Calculated properties

SrPdBr4 [I-4m2, no. 119]; r2SCAN+rVV10; hole effective mass mh* in the (001) plane 8.7 m_0; mh* along c 0.92 m_0
C6H12CuN4OS2 [Cc, no. 9]; r2SCAN+rVV10; average QTAIM atomic volume of Cu 10.5 Å3; average QTAIM atomic volume of C 8.9 Å3; average QTAIM atomic volume of O 16.3 Å3; average QTAIM atomic volume of N 15.3 Å3; average QTAIM atomic volume of H 5.6 Å3; average QTAIM atomic volume of S 31.3 Å3
Ag5Zn3 [P4/mmm, no. 123]; r²SCAN; mean Bader charge on silver atoms -0.17 e; mean Bader charge on zinc atoms 0.29 e
UFe2Si2 [I4/mmm]; r²SCAN; interband contribution to ε2 at 0.5 eV 43; interband contribution to ε2 at 0.75 eV 42; interband contribution to ε2 at 1 eV 33; interband contribution to ε2 at 1.25 eV 25; interband contribution to ε2 at 1.5 eV 20; interband contribution to ε2 at 2 eV 18